In-Ga-Zn oxide (amorphous, 1:2:1 metal atomic ratio), In atom (bonded to 5 O; to 6 O without the defect; 2.95 Å from the defect) at an O vacancy holding one H (charge +1; as H on metal; the missing O was bonded to 1 In, 1 Ga and 1 Zn; nearest metals Ga at 1.7 Å, Zn at 1.9 Å, In at 2.9 Å, Zn at 3.5 Å and Ga at 3.5 Å) | r2SCAN meta-GGA (remark: not checked against measurements; a learned potential made the glass; includes a lasting rearrangement of the glass; without the cell's charged background, about 0.2 eV higher per unit of positive charge; with the core hole its sign may differ) | initial-state In 1s binding-energy shift (relative to its element's mean in the defect-free film): 0.02 eV | initial-state In 1s binding-energy shift (relative to the same atom without the defect): 0.08 eV
•Si≡O_3 centre near the polar-face 4H-SiC/SiO2 interface, 4.6 Å into the amorphous SiO2 from interface 1, the Si face, (0001), of 4H-SiC against SiO2, total charge 0, reaction: Si• + HCl → Si-Cl + H | r²SCAN + harmonic transition-state theory (remark: one path at one site in one model; only H's modes are counted, with one too many at the saddle; no tunnelling; not checked against measurements) | kinetic isotope effect on the forward rate, hydrogen over deuterium (at 125 °C): 1.7 | kinetic isotope effect on the forward rate, hydrogen over deuterium (at 400 °C): 1.3 | kinetic isotope effect on the reverse rate, hydrogen over deuterium (at 125 °C): 0.8 | kinetic isotope effect on the reverse rate, hydrogen over deuterium (at 400 °C): 0.9
beta-silicon nitride, phosphorus incorporated on the silicon sublattice paired with boron incorporated on the silicon sublattice, charge -1, spin 1/2, about C1 symmetry, nucleus: P with 4 N at 1.67 to 1.79 Å, part of the defect and with the most spin | HSE06 hybrid DFT (remark: this charge is never the stable one) | net spin on the atom (in its Voronoi cell): 0.360 electrons | net s spin on the atom (in its PAW sphere): 0.036 electrons | net p spin on the atom (in its PAW sphere): 0.135 electrons | net d spin on the atom (in its PAW sphere): 0.072 electrons
reaction SiO* → O* + Si* on Mo/Si-terminated tetragonal MoSi2(110) | r²SCAN+rVV10//rev-vdW-DF2 (remark: not checked against measurements) | reaction energy (each species adsorbed separately): -0.59 eV
non-crystalline SiO2 carrying 4.1 Si-CH3 terminations per nm² of surface, Cl atom (in Cl3Hf; bonded to Hf; one of 3 alike) of reacted HfCl4 (split into Cl3Hf (on O) and Cl (on Si)), areal coverage of 0.69 per square nanometer | r²SCAN on r²SCAN+rVV10 geometries (remark: one small patch, and a learned potential made the glass; other products may be lower) | Bader charge of Cl (ground state): -0.61 e | Bader charge of Cl (with the core hole, counting its charge): 0.11 e | adsorbate's gain of Bader electrons with the core hole (which overstates the charge transfer): 0.15
ZrO2 on Al2O3 (both amorphous), Zr atom (bonded to 6 O at 2.00 to 2.30 Å; 2.5 Å from the defect's centre; 5.0 Å into the amorphous ZrO2 from the interface) at an O vacancy (charge +2; 3.1 Å into the amorphous ZrO2 from the interface) in a stack | HSE06 hybrid DFT (remark: one small model of the interface; includes a wider rearrangement of the stack) | intrinsic-atomic-orbital (IAO) charge of Zr (ground state): 1.59 e
α-aluminum oxide, oxygen interstitial, charge -1, spin 1/2, about C2 symmetry, nucleus: Al with 6 O at 1.86 to 1.99 Å, 2.78 Å from the atom with the most spin, mean of 2 alike | r²SCAN on HSE06 geometries (remark: this charge is never the stable one; the sign means little, as η is near 1) | quadrupole coupling eQVzz/h of ²⁷Al: -1.16 MHz
dissociation of gaseous W(CO)4(NH3) into W(CO)3(NH3) and CO | PBE0-D3(BJ)//ωB97X-D3(BJ) (remark: not checked against measurements) | bond dissociation energy at 0 K: 1.96 eV
TaC [Fm-3m], N trapped at a vacancy of Ta, N next to 5 Ta, host C displaced off the lattice sites, including the vacancy's formation, N taken from NH3 with release of H2, removed Ta referred to the pure element | r2SCAN meta-GGA (remark: not checked against measurements) | solution energy (without zero-point energy): 5.59 eV | solution energy (with zero-point energy): 5.16 eV
bixbyite indium(III) oxide [No. 206], indium-site vacancy, 6-coordinate In site, mean In–O bond length 2.18 Å, spin-only moments 1 μB (charge -2) and 0 μB (charge -3), charge -2 in a higher-lying local minimum | HSE06 hybrid DFT (remark: one charge is never the lowest (negative U)) | mass-weighted displacement ΔQ between the charge states (-2/-3): 2.93 amu^½ Å | largest displacement of an atom between the charge states (-2/-3): 0.17 Å
tantalum mononitride [No. 187], neutral nitrogen-site vacancy | PBEsol on r²SCAN geometries (remark: not checked against measurements; may not be converged with the cell's size) | formation energy (against N2): 5.04 eV
otherwise H-saturated Si(001)(2×1), reaction AsH2* + H* → AsH* + H2(g) (elimination from an adsorbed fragment; the group's H leaves with the other site's H, and its As atom bonds to that site) at the two atoms of one dimer (Si-AsH2 and Si-H), surface cell area 2.36 nm² | HSE06-D3(BJ)//r²SCAN+rVV10 (remark: not checked against measurements) | reaction energy (to the separated products): 1.00 eV | reaction energy (to the adsorbed products, before desorption): 0.91 eV | desorption energy of the gaseous product: 0.09 eV
gaseous HfCl3(acac), name: (acetylacetonato)trichlorohafnium | ωB97X-D3(BJ) | zero-point energy: 3.188 eV
trilayer MoS2–WS2–MoS2 stacked AbA–BcB–CaC from the bottom up, stacking sequence read from the bottom up, capital letters denote anions, lattice-matched by strain | optB86b-vdW (remark: not checked against measurements) | lattice constant: 3.164 Å | interlayer binding energy (per interface): 25.02 meV/Å² | electrostatic potential step (vacuum above minus below): -115.7 mV | out-of-plane 2D polarization (positive upward): -1.024 pC/m
interstitial H2 molecule in a-InGaZnO of composition In:Ga:Zn = 4:2:3 | HSE06 hybrid DFT (remark: a learned potential made the glass; not checked against measurements) | standard deviation over sites beside voids of the lowest single-hop barrier (charge 0, from H2 to one H on metal and a hydroxyl): 0.09 eV | standard deviation over sites beside voids of the lowest single-hop barrier (charge 0, H2 moves to another place): 0.71 eV
CH2NH2* → CH2* + NH2* on Si-terminated tetragonal WSi2(112) | harmonic transition-state theory on optB88-vdW//rev-vdW-DF2 (remark: the same calculation in rev-vdW-DF2 missed its lab check on barriers) | log10 of the forward rate constant in s⁻¹ (200 °C): 3.5 | log10 of the forward rate constant in s⁻¹ (300 °C): 5.1 | log10 of the forward rate constant in s⁻¹ (400 °C): 6.3
polar orthorhombic (Pca21) HfO2 with Ba on 3.12% of the cation sites and compensating vacancies on 1.56% of the O sites, (001) film at -1% biaxial strain, one quasi-random Hf31BaO63 cell, lowest unconstrained path found for polarization reversal in 32 formula units | HSE06 on r²SCAN+rVV10 geometries (remark: not checked against measurements; the path passes a structure below both polar states) | switching barrier: 35.8 meV per formula unit
m-phase ZrO2 (P21/c), Sn dopant at 3.12% of cation sites, non-charge-compensated O vacancies at 3.12% of O sites, zero stress, one Zr31SnO62 special quasirandom structure (SQS) | r²SCAN+rVV10 | mean Bader charge of Sn: 0.44 e | mean Bader charge of Zr: 2.67 e | mean Bader charge of O: -1.34 e
gaseous MoH2F2, name: difluorodihydridomolybdenum | r²SCAN-D4//ωB97X-D3(BJ) (remark: not checked against measurements; a ground state's spin is unsure) | vertical ionization energy: 9.34 eV | adiabatic ionization energy (the cation is rearranged): 9.06 eV | vertical electron affinity: 0.80 eV | adiabatic electron affinity: 1.29 eV | anion vertical detachment energy: 2.06 eV
IrSi [Pnma], 0.2 at.% excess Ir | PBEsol + transition-state theory with r²SCAN vibrations (remark: the same calculation in r2SCAN missed its lab check on diffusion in compounds; the perfect crystal would probably distort at 0 K; a lower path may exist; the crystal distorts easily, so it may depend on the cell; may not be converged with the cell's size) | Arrhenius activation energy at 300 °C of the net-transport (not tracer) diffusivity of whole formula units (along a): 2.69 eV | log10 of the net-transport (not tracer) diffusivity of whole formula units in cm²/s at 100 °C (along a): -41.7 | log10 of the net-transport (not tracer) diffusivity of whole formula units in cm²/s at 300 °C (along a): -29.1 | log10 of the net-transport (not tracer) diffusivity of whole formula units in cm²/s at 400 °C (along a): -25.6
wurtzite aluminum nitride [No. 186], carbon incorporated on the nitrogen sublattice, spin state with total moment 0 μB for defect charge +3 and 1 μB for defect charge +2 | r2SCAN meta-GGA (remark: one charge is never the lowest (negative U); the spin is unsure; one charge would lose its carrier to a band; this method missed its lab check) | transition level above valence band (+3/+2): -0.20 eV | transition level below conduction band (+3/+2): 5.11 eV
gas-phase ion-pair formation e⁻ + Si(vinyl)F2 → Si(vinyl)F⁺ + F⁻ + e⁻ | CCSD(T)//ωB97X-D3(BJ) (remark: not checked against measurements) | thermochemical threshold energy at 0 K: 10.49 eV
wurtzite AlN co-doped with Ca (12.5% of cation sites) and Si (12.5% of cation sites), zero stress, one Al36Ca6Si6N48 special quasirandom structure (SQS) | r2SCAN meta-GGA (remark: not checked against measurements) | lattice constant a: 3.169 Å | lattice constant c: 5.055 Å
isolated V⁰–Zr⁰ atom pair, lowest potential curve found, separated-atom asymptote set to zero | scalar-relativistic LDA (remark: not checked against measurements) | interaction energy (0.25 Å apart): 9538.5 eV | interaction energy (0.3 Å apart): 6325.6 eV | interaction energy (0.35 Å apart): 4263.7 eV | interaction energy (0.4 Å apart): 2937.5 eV | interaction energy (0.45 Å apart): 2103.0 eV | interaction energy (0.5 Å apart): 1544.2 eV